According to r2SCAN, Sb$_{\mathrm{Te}}$ in ordered PbSe$_{0.5}$Te$_{0.5}$ (#59) (substitution level 1/8) has a ΔE$_{sub}$ of 1.34 eV.

At the MS1 level, a (100) slab of BaMg$_{2}$AuZn (#107) (6.7 Å thick film) shows a work function of 3.12 eV.

At the HSE06 level, K$_{3}$NbSe$_{2}$Te$_{2}$ (#42) shows a theoretical direct gap E$_{g}$,dir of 1.999 eV and a hole conductivity effective mass (directional harmonic mean) of 0.764 m_0.

At the r2SCAN level, HgZnSTe (P3m1) shows an a of 4.243 angstrom and a cell length c of 21.04 angstrom.

According to LDA, Zr$_{3}$Fe (#123) has a net spin moment of 0.16 Bohr magnetons per atom.

At the rVV10 level, a nanosheet of ScClI$_{2}$ (#12) (layer number N = 1) shows a cleavage energy E$_{cl}$ of 0.21 J m-2.

According to HISS, O$_{\mathrm{i}}^{0}$ in copper molybdate (#63) (36 atoms/cell) has a theoretical electronic gap between occupied and empty levels of 4.306 eV, a net μ$_{spin}$ per cell of 6 μ_B and a largest local spin magnetic moment μ$_{spin}$ of 0.819 μ_B.

According to r2SCAN, Si$_{\mathrm{Ti}}$ in cubic strontium titanate (substitution level 1/8) has a ΔE$_{sub}$ of 2.13 eV.